Interstitial H in RuSi (space group Pm-3m) (under 1 bar of H2, if no compound forms) was studied in r²SCAN (remark: not checked against measurements), where its log10 of the solubility in H atoms per host atom (100 °C) equals -29.0, its log10 of the solubility in H atoms per host atom (400 °C) equals -17.3 and its log10 of the solubility in H atoms per host atom (800 °C) equals -11.9.
Within PBEsol on rescaled r²SCAN geometries, interstitial H in TiB2 (space group P6/mmm) (under 1 bar of H2, if no compound forms) (remark: not checked against measurements) is found to have a log10 of the solubility in H atoms per host atom (100 °C) of -21.0, a log10 of the solubility in H atoms per host atom (400 °C) of -13.2 and a log10 of the solubility in H atoms per host atom (800 °C) of -9.6.